Calculated properties

Within PBEsol, rock-salt VC is found to have a D(E) averaged from about 0.2 eV below to about 0.2 eV above EF of 0.551 states/eV per atom and an average electron speed at the Fermi level of 4.747 10⁵ m/s. Within r²SCAN+rVV10, a Sb substitutional on Zn (6-fold site) in TiZn₂O₄ [P4₃22, No. 95] (site fraction 1/8) is found to have a computed widest band gap in the vicinity of the Fermi level of 1.023 eV and a computed electronic gap between occupied and empty levels of 0.000 eV. As measured, undoped TiZn2O4 (cubic inverse spinel, Fd-3m) has an optical gap of 3.44 eV (direct Tauc plot, phase assigned within multiphase powder, diffuse reflectance Tauc plot). An As substitutional on S (next to 3 W) in MoWS₂Te₂ [P3m1, No. 156] (25% As doping) was studied in rVV10, where its computed electronic gap between occupied and empty levels equals 0.000 eV. The (110) surface of anatase TiO2 [I41/amd] (5.3 Å film) was studied in PBEsol, where its E_vac − E_CBM equals 4.40 eV. Experiment gives TiO2 (anatase, I41/amd) an electron affinity of 3.9 eV. A C substitutional on N (site 2 of 2) in β-Sn₃N₄ (site fraction 1/16) was studied in PBE (remark: doubtful: it includes the strain energy of another functional's geometry), where its substitution energy E_sub equals 2.36 eV. Within GFN1-xTB (tight binding), a neutral vacancy on the W sublattice (site 1 of 2) in MoW₂NbS₈ [P3m1, No. 156] (36-site supercell) is found to have a D(E) averaged from about 0.4 eV below to about 0.4 eV above EF of 0.279 states/eV per atom. Within PET-OMat-S (machine-learned potential), a neutral Si-on-Ge antisite in ordered Sn₀.₅Ge₀.₂₅Si₀.₂₅ [R3m, No. 160] (28-atom simulation cell, with respect to the elemental phases) is found to have a formation energy E_f of 0.26 eV. Within PBE, a free-standing 2D crystal of alpha-TiCl₃ [R3̄, No. 148] (layer count 1) is found to have a D(E) averaged from about 0.2 eV below to about 0.2 eV above EF of 0.688 states/eV per atom, a spin polarisation near the Fermi level of 100 % and a largest local magnetic moment (spin contribution) of 0.922 Bohr magnetons.